Simulation summary

At the DFT (PBEsol) level, Ni$_3$Rh$_2$ in #139 shows a spin polarisation near the Fermi level of -12.03 %, a largest spin moment on one atom of 0.349 μB, a magnetocrystalline anisotropy (positive for an easy axis) of 0.040 meV/atom, a magnetocrystalline anisotropy per volume (positive for an easy axis) of 0.543 MJ/m³ and an orbital moment of the most magnetic element of 0.024 μB.
According to MS2, fcc Ar has an electron effective mass of 0.62 m_e. In the lab, it shows an electron mass of 0.45 m_e (solid, from Wannier series of CH3I impurity, impurity exciton spectra).